Formula & Symmetry & System & Functional & Remark & Surface energy [J/m2] \\
\hline
Ba2Si3O6(TeO3)2 & P213, No. 198 & (110) surface & DFT-r2SCAN & perhaps lowered by a distortion & 0.76 \\